First-principles data

C (carbon) (Fd-3m, cubic), substitutional Mg impurity, defect charge -2, concentration 1e20 cm⁻³, carrier-phonon scattering not included by PBEsol (partly with r²SCAN force constants) + T-matrix and Boltzmann transport (remark: the same calculation in r2SCAN missed its lab check on dopants that give free carriers; from a small supercell, whose images affect the defect strongly) -> 300 K lattice thermal conductivity with phonon MFPs boundary-limited to 20 nm 61.9 W/(m K), 300 K lattice thermal conductivity with phonon MFPs boundary-limited to 100 nm 160 W/(m K), 300 K lattice thermal conductivity with phonon MFPs boundary-limited to 1000 nm 313 W/(m K)
elementary step MoI₂* + * → MoI* + I* on tetragonal MoSi₂(112) with Si termination by optB88-vdW//rev-vdW-DF2 (remark: this method puts whole depositions too far uphill) -> reaction energy relative to isolated adsorbed species, without coadsorbate interactions 0.09 eV
quartz (silicon dioxide) (P3₂21, trigonal), substitutional Nb impurity at the Si site by r2SCAN -> shortest Nb–O bond length, q = +1 1.84 angstrom, distance of the Nb atom from the lattice site, charge +1 0.11 angstrom, shortest Nb–O bond length, q = 0 1.90 angstrom, distance of the Nb atom from the lattice site, charge 0 0.11 angstrom, shortest Nb–O bond length, q = -1 1.81 angstrom, distance of the Nb atom from the lattice site, charge -1 0.55 angstrom
Mo-for-S substitution in a freestanding 2H-phase MoS₂ monolayer by rev-vdW-DF2 (remark: not checked against measurements) -> formation energy of the uncharged defect relative to body-centred cubic molybdenum and alpha-sulfur 5.35 eV, formation energy in charge state 0 with the chemical potentials at the Mo-rich limit 4.02 eV, formation energy in charge state 0 with the chemical potentials at the S-rich limit 8.03 eV
Cl + Zn system (two neutral atoms in free space), ΔE = E_pair − ΣE_atom, lowest electronic state identified by scalar-relativistic LDA (remark: not checked against measurements) -> V(r = 0.5 Å) 983.1 eV, V(r = 0.6 Å) 537.8 eV, V(r = 0.7 Å) 297.8 eV, V(r = 0.8 Å) 174.1 eV, V(r = 0.9 Å) 107.3 eV, V(r = 1 Å) 68.19 eV
the gas-phase dissociative ionization e⁻ + SiH3CH2SiH2Me → SiH2Me + CH2SiH3⁺ (rearranged) + 2 e⁻, parent molecule: 1,3-disilabutane by B2GP-PLYP-D3(BJ)//ωB97X-D3(BJ) (remark: not checked against measurements) -> thermodynamic energy threshold E_thr at 0 K 10.65 eV
aqueous [MoO2(H2O)4]²⁺, distorted octahedral, singlet by ωB97M-V/SMD//B3LYP-D4 with no outer waters -> WBI(Mo–O_oxo) 1.94, minimum molybdenum–water Wiberg bond index 0.24, max. WBI(Mo–OH2) 0.40
clean (001) surface of GaAs in the c(4×4)β structure, reaction SiH4(g) → SiH3* + H* (dissociative adsorption) at the two atoms of one dimer (bare As and bare As), central member of a block of dimers, supercell area 1.28 nm² by r²SCAN+rVV10 (remark: this method missed its lab check on barriers; other bonds change too) -> reverse activation energy 0.72 eV
H–N bond scission of NH* to H* + N* over Ni(111) by harmonic transition-state theory on optB88-vdW//rev-vdW-DF2 (remark: the same calculation in rev-vdW-DF2 missed its lab check on barriers) -> log10(k_f/s⁻¹) at 200 °C 0.2, log10(k_f/s⁻¹) at 300 °C 2.6, log10(k_f/s⁻¹) at 400 °C 4.3, lg(k_rev/s⁻¹) at 300 °C, site-normalised, unit coverages 4.6
pristine Mo(110), surface Mo atom (bonded to 10 Mo, and to Si of the adsorbate; 0.1 Å above the adsorbate-free surface's top heavy atom) beside the adsorbed product of the step SiH3(NiPr2) → SiH3* + NiPr2*, adsorption density 0.89 nm⁻² by r²SCAN+rVV10 (remark: the product may have lower forms) -> minimum Mo–Mo bond length 2.69 angstrom, max. Mo-Mo bond distance 3.23 angstrom, length of the Mo-Si bond to the adsorbed species 2.57 angstrom
hydroxylated monoclinic HfO₂(-111) slab carrying 2.3 bridging and 2.3 terminal OH groups per square nanometer, band of the O-H stretch of hydrogen-bonded OH bonded to two Hf (the 2nd highest in wavenumber of 3 such; one mode per cell) at the reacting site after the step (O)2HfCl2* + H2O → (O)2HfCl(OH)* + HCl (earlier: HfCl4 binds at O-H and loses Cl as HCl, then the grafted group loses Cl as HCl to another O-H), cell area 1.3 nm² by PBEsol (remark: such values missed their lab check in r2SCAN+rVV10; the product may have lower forms) -> harm. freq. 2673 cm-1
wurtzite gallium(III) nitride (P6₃mc, hexagonal), interstitial F neighboring a substitutional Sn impurity at the Ga site, charge 0, atom: N with 3 Ga at 1.96 to 1.97 Å and 1 Sn at 2.06 Å, 2.1 Å from the defect by HSE06 ΔSCF on r²SCAN geometries (remark: such values missed their lab check) -> binding-energy shift of the N 1s photoemission peak from its position in the defect-free material 0.33 eV